Simulation summary

| crystal | theory | apparent activation energy relative to the gas-phase reactant [eV] |
|---|---|---|
| CH2CCH2(a) → CH2C(a) + CH2(a) on the copper (111) surface | RPBE//rev-vdW-DF2 | 1.67 |